Simulation summary

With rev-vdW-DF2, we obtain for orthorhombic PtF6 (Pnma) (remark: open d shells are described poorly without a U) a minimum F-F distance of 2.654 Å and a closest F-Pt contact of 1.879 Å.